First-principles data

amorphous indium gallium zinc oxide with an atomic ratio of In:Ga:Zn = 4:1:1, O atom (bonded to 2 In, 1 Ga and 1 Zn at 1.94 to 2.43 Å), defect-free, quenched sample 5 | r²SCAN (remark: such values missed their lab check; a learned potential made the glass) | ¹⁷O NMR quadrupolar coupling parameter C_Q -2.34 MHz | quadrupolar asymmetry parameter ηQ 0.37
amorphous gallium zinc oxide with an atomic Ga:Zn ratio of 1:2, O atom (bonded to 1 Ga and 3 Zn; 2.96 Å from the defect) at an O vacancy holding one H (charge +1; as H on metal; the missing O was bonded to 1 Ga and 2 Zn; nearest metals Ga at 1.7 Å, Zn at 2.0 Å, Zn at 2.1 Å, Ga at 3.0 Å and Zn at 3.4 Å) | LAK on r²SCAN geometries (remark: such values missed their lab check; a learned potential made the glass) | ¹⁷O NMR quadrupolar coupling parameter C_Q -1.37 MHz
amorphous indium zinc oxide with an atomic In:Zn ratio of 1:2, O atom (bonded to 2 In and 2 Zn; 3.78 Å from the defect) at interstitial H (charge -1; as a hydroxyl; nearest metals Zn at 2.2 Å, In at 2.5 Å, Zn at 2.5 Å, Zn at 2.6 Å and Zn at 2.7 Å) | r²SCAN (remark: such values missed their lab check; a learned potential made the glass; it may ionize in a larger cell; metals trap two of the electrons, and in HSE06 such forms are almost never as stable as charge +1; includes a lasting rearrangement of the glass; the sign means little, as η is near 1) | ¹⁷O NMR quadrupolar coupling parameter C_Q 2.14 MHz | quadrupolar asymmetry parameter ηQ 0.94
amorphous indium gallium oxide with an atomic In:Ga ratio of 1:5, O atom (bonded to 3 Ga at 1.85 to 2.06 Å), defect-free, quenched sample 6 | r²SCAN (remark: such values missed their lab check; a learned potential made the glass) | ¹⁷O NMR quadrupolar coupling parameter C_Q 5.05 MHz | quadrupolar asymmetry parameter ηQ 0.28
amorphous indium gallium zinc oxide with an atomic ratio of In:Ga:Zn = 1:1:2, O atom (bonded to 4 Zn; 3.78 Å from the defect) at an O vacancy holding one H (charge +1; as H on metal; the missing O was bonded to 2 Ga and 1 Zn; nearest metals Ga at 1.8 Å, Zn at 2.2 Å, Ga at 2.9 Å, Zn at 3.1 Å and Zn at 3.2 Å) | r²SCAN (remark: such values missed their lab check; a learned potential made the glass; includes a lasting rearrangement of the glass) | ¹⁷O NMR quadrupolar coupling parameter C_Q -2.43 MHz | quadrupolar asymmetry parameter ηQ 0.39
amorphous In-Ga-Zn oxide (In:Ga:Zn = 2:1:2), O atom (bonded to 2 In and 1 Zn; 3.01 Å from the defect) at interstitial H (charge -1; as H on metal; nearest metals Zn at 1.6 Å, In at 2.1 Å, In at 2.6 Å, In at 3.0 Å and In at 3.4 Å) | LAK on r²SCAN geometries (remark: such values missed their lab check; a learned potential made the glass; usually not the lowest form at this charge) | ¹⁷O NMR quadrupolar coupling parameter C_Q 3.84 MHz
amorphous indium gallium zinc oxide with an atomic ratio of In:Ga:Zn = 2:1:3, O atom (bonded to 1 In, 1 Ga and 2 Zn; 2.66 Å from the defect) at an O vacancy holding one H (charge -1; as H on metal; the missing O was bonded to 2 In and 1 Ga; nearest metals In at 1.9 Å, Ga at 1.9 Å, In at 2.4 Å, Zn at 2.6 Å and Zn at 3.3 Å) | LAK on r²SCAN geometries (remark: such values missed their lab check; a learned potential made the glass; it may ionize in a larger cell; metals trap two of the electrons, and in HSE06 such forms are almost never as stable as charge +1) | ¹⁷O NMR quadrupolar coupling parameter C_Q 2.19 MHz
amorphous indium gallium zinc oxide with an atomic ratio of In:Ga:Zn = 3:1:1, O atom (bonded to 3 In and 1 Zn; 2.91 Å from the defect) at interstitial H (charge -1; as a hydroxyl; nearest metals In at 2.7 Å, In at 2.7 Å, In at 2.7 Å, In at 2.8 Å and Ga at 3.1 Å) | HSE06 on r²SCAN geometries (remark: such values missed their lab check; a learned potential made the glass; metals trap two of the electrons, and in HSE06 such forms are almost never as stable as charge +1; includes a lasting rearrangement of the glass) | ¹⁷O NMR quadrupolar coupling parameter C_Q 3.67 MHz
amorphous indium gallium zinc oxide with an atomic ratio of In:Ga:Zn = 10:1:1, O atom (bonded to 3 In at 2.07 to 2.14 Å), defect-free, quenched sample 7 | HSE06 on r²SCAN geometries (remark: such values missed their lab check; a learned potential made the glass) | ¹⁷O NMR quadrupolar coupling parameter C_Q 4.94 MHz
amorphous indium gallium oxide with an atomic In:Ga ratio of 1:1, O atom (bonded to 2 In and 1 Ga; 3.49 Å from the defect) at interstitial H (charge +1; as a hydroxyl; nearest metals In at 2.6 Å, In at 2.6 Å, In at 3.0 Å, In at 3.4 Å and In at 3.4 Å) | LAK on r²SCAN geometries (remark: such values missed their lab check; a learned potential made the glass) | ¹⁷O NMR quadrupolar coupling parameter C_Q 5.13 MHz
amorphous In-Ga-Zn oxide (In:Ga:Zn = 1:2:1), O atom (bonded to 1 In, 1 Ga and 1 Zn; 3.29 Å from the defect) at an O vacancy holding one H (charge -1; as H on metal; the missing O was bonded to 1 In, 1 Ga and 1 Zn; nearest metals Ga at 1.6 Å, Zn at 1.7 Å, In at 2.5 Å, Zn at 3.2 Å and Ga at 3.2 Å) | HSE06 on r²SCAN geometries (remark: such values missed their lab check; a learned potential made the glass; metals trap two of the electrons, and in HSE06 such forms are almost never as stable as charge +1) | ¹⁷O NMR quadrupolar coupling parameter C_Q 5.67 MHz
amorphous indium gallium oxide with an atomic In:Ga ratio of 1:2, O atom (bonded to 3 Ga; 2.89 Å from the defect) at interstitial H (charge +1; as a hydroxyl; nearest metals Ga at 2.3 Å, Ga at 2.5 Å, Ga at 2.6 Å, In at 2.8 Å and In at 2.9 Å) | HSE06 on r²SCAN geometries (remark: such values missed their lab check; a learned potential made the glass) | ¹⁷O NMR quadrupolar coupling parameter C_Q 5.92 MHz
amorphous gallium zinc oxide with an atomic Ga:Zn ratio of 2:1, O atom (bonded to 2 Ga and 1 Zn; 2.65 Å from the defect) at an O vacancy with one H 2.0 Å away (charge -1; as H on metal; the missing O was bonded to 2 Ga and 2 Zn; the metals nearest to the vacant site are Ga at 1.5 Å, Zn at 1.6 Å, Ga at 2.0 Å, Zn at 2.7 Å and Zn at 2.8 Å) | r²SCAN (remark: such values missed their lab check; a learned potential made the glass; metals trap two of the electrons) | ¹⁷O NMR quadrupolar coupling parameter C_Q 5.18 MHz | quadrupolar asymmetry parameter ηQ 0.40
a-InGaZnO4 at a low density of 5.53 g/cm³, O atom (bonded to 1 In and 2 Ga; to 1 In, 2 Ga and 1 Zn without the defect; 3.14 Å from the defect) at an O vacancy (charge 0; the missing O was bonded to 2 In and 2 Ga; nearest metals Ga at 1.8 Å, In at 1.9 Å, Ga at 2.4 Å, In at 2.6 Å and Ga at 3.4 Å) | LAK on r²SCAN geometries (remark: such values missed their lab check; a learned potential made the glass) | ¹⁷O NMR quadrupolar coupling parameter C_Q 4.47 MHz
amorphous indium zinc oxide with an atomic In:Zn ratio of 2:1, O atom (bonded to 2 In and 2 Zn; to 2 In and 3 Zn without the defect; 3.76 Å from the defect) at interstitial H (charge -1; as H on metal; nearest metals In at 1.8 Å, In at 2.0 Å, Zn at 2.9 Å, Zn at 3.1 Å and In at 3.4 Å) | r²SCAN (remark: such values missed their lab check; a learned potential made the glass; usually not the lowest form at this charge) | ¹⁷O NMR quadrupolar coupling parameter C_Q 1.57 MHz | quadrupolar asymmetry parameter ηQ 0.64
amorphous indium gallium zinc oxide with an atomic ratio of In:Ga:Zn = 2:1:1, O atom (bonded to 3 In and 1 Zn at 2.04 to 2.22 Å), defect-free, quenched sample 8 | r²SCAN (remark: such values missed their lab check; a learned potential made the glass) | ¹⁷O NMR quadrupolar coupling parameter C_Q 1.94 MHz | quadrupolar asymmetry parameter ηQ 0.49
amorphous gallium zinc oxide with an atomic Ga:Zn ratio of 5:1, O atom (bonded to 3 Ga; 3.60 Å from the defect) at interstitial H (charge +1; as a hydroxyl; nearest metals Ga at 2.5 Å, Ga at 2.6 Å, Ga at 2.6 Å, Ga at 2.7 Å and Ga at 3.3 Å) | HSE06 on r²SCAN geometries (remark: such values missed their lab check; a learned potential made the glass; includes a lasting rearrangement of the glass) | ¹⁷O NMR quadrupolar coupling parameter C_Q -4.88 MHz
amorphous indium gallium oxide with an atomic In:Ga ratio of 2:1, O atom (bonded to 3 In and 1 Ga; 2.74 Å from the defect) at an O vacancy with one H 4.1 Å away (charge -1; as H on metal; the missing O was bonded to 1 In and 2 Ga; the metals nearest to the vacant site are In at 1.6 Å, In at 1.6 Å, In at 2.9 Å, In at 3.2 Å and Ga at 3.5 Å) | r²SCAN (remark: such values missed their lab check; a learned potential made the glass; metals trap two of the electrons, and in HSE06 such forms are almost never as stable as charge +1) | ¹⁷O NMR quadrupolar coupling parameter C_Q 1.69 MHz | quadrupolar asymmetry parameter ηQ 0.29
amorphous In-Ga-Zn oxide (In:Ga:Zn = 1:4:1), O atom (bonded to 2 Ga and 1 Zn at 1.82 to 1.98 Å) (the higher in coupling of 2 such), defect-free, quenched sample 3 | HSE06 on r²SCAN geometries (remark: such values missed their lab check; a learned potential made the glass) | ¹⁷O NMR quadrupolar coupling parameter C_Q 5.63 MHz
amorphous In-Ga-Zn oxide (In:Ga:Zn = 1:1:4), O atom (bonded to 4 Zn; 3.53 Å from the defect) at an O vacancy holding one H (charge -1; as H on metal; the missing O was bonded to 1 Ga and 2 Zn; nearest metals Ga at 1.6 Å, Zn at 1.7 Å, Zn at 2.3 Å, Zn at 3.1 Å and Zn at 3.2 Å) | r²SCAN (remark: such values missed their lab check; a learned potential made the glass; metals trap two of the electrons, and in HSE06 such forms are almost never as stable as charge +1) | ¹⁷O NMR quadrupolar coupling parameter C_Q 0.70 MHz | quadrupolar asymmetry parameter ηQ 0.84
amorphous gallium zinc oxide with an atomic Ga:Zn ratio of 1:5, O atom (of a hydroxyl; neighbours Zn at 2.06 Å (which has 4 O), Zn at 2.14 Å (5 O), Ga at 2.15 Å (5 O); H at 0.970 Å; 0.97 Å from the defect) at interstitial H (charge +1; as a hydroxyl; nearest metals Zn at 2.5 Å, Zn at 2.5 Å, Ga at 2.7 Å, Zn at 2.9 Å and Zn at 3.3 Å) | r²SCAN (remark: such values missed their lab check; a learned potential made the glass) | ¹⁷O NMR quadrupolar coupling parameter C_Q -6.55 MHz | quadrupolar asymmetry parameter ηQ 0.35
amorphous indium gallium zinc oxide with an atomic ratio of In:Ga:Zn = 4:2:3, O atom (bonded to 3 In and 1 Zn; 3.60 Å from the defect) at an O vacancy (charge +2; the missing O was bonded to 2 In, 1 Ga and 1 Zn; nearest metals In at 2.1 Å, Zn at 2.3 Å, Ga at 2.5 Å, In at 2.7 Å and In at 3.4 Å) | r²SCAN (remark: such values missed their lab check; a learned potential made the glass) | ¹⁷O NMR quadrupolar coupling parameter C_Q -1.61 MHz | quadrupolar asymmetry parameter ηQ 0.70
amorphous indium gallium zinc oxide with an atomic ratio of In:Ga:Zn = 5:1:6, O atom (bonded to 1 In, 1 Ga and 1 Zn; to 1 In, 1 Ga and 2 Zn without the defect; 3.40 Å from the defect) at interstitial H (charge -1; as a hydroxyl; nearest metals Zn at 2.2 Å, Zn at 2.4 Å, In at 2.5 Å, Zn at 2.7 Å and In at 2.7 Å) | r²SCAN (remark: such values missed their lab check; a learned potential made the glass; it may ionize in a larger cell; metals trap two of the electrons, and in HSE06 such forms are almost never as stable as charge +1) | ¹⁷O NMR quadrupolar coupling parameter C_Q 5.13 MHz | quadrupolar asymmetry parameter ηQ 0.40
amorphous In-Ga-Zn oxide (In:Ga:Zn = 1:3:6), O atom (bonded to 2 Ga and 2 Zn; to 1 Ga and 3 Zn without the defect; 3.92 Å from the defect) at an O vacancy (charge +2; the missing O was bonded to 1 Ga and 3 Zn; nearest metals Zn at 2.0 Å, Zn at 2.0 Å, Ga at 2.2 Å, Zn at 2.8 Å and Ga at 3.0 Å) | LAK on r²SCAN geometries (remark: such values missed their lab check; a learned potential made the glass; includes a lasting rearrangement of the glass) | ¹⁷O NMR quadrupolar coupling parameter C_Q 1.87 MHz